First-principles data

Formula  Space group  Case  Method  Averaged surface energy E_surf [J m⁻²]  Mean tensile surface stress averaged over in-plane directions [N/m]
Ca7 Ni4 Sn13 (100)  P4/m  top layer Ca, then Ca and Sn and, on the other side, top layer Sn, then CaSn  r2SCAN meta-GGA  0.80  0.8
Ag2 Ca3 Sr2 (100)  C2/m  top layer Ca, then Ca and SrAg and, on the other side, top layer Ca, then SrAg  r2SCAN meta-GGA  0.50  0.4